* Ga2In2Sb3P (R3m, rhombohedral): SevenNet-l3i5 (machine-learned potential) (remark: doubtful: the cell and its end members may not have kept one structure) ΔE_mix vs. R3m InGaP2 and R3m InGaSb2 8.256 meV/atom